First-principles data

According to RPBE on rescaled r²SCAN geometries, a single F atom inserted into amorphous Hf41Si11N48 (in one cell, at the highest saddle of the easiest endless path, with nearby atoms Hf 2.12, Hf 2.12, Hf 2.20, N 2.40 Å away, without zero-point energy) (remark: not checked against measurements; for H in metallic glasses such barriers are mostly above the measured ones; a learned potential made the glass) has an activation energy of permeation (per atom, from F2 gas) of -2.24 eV.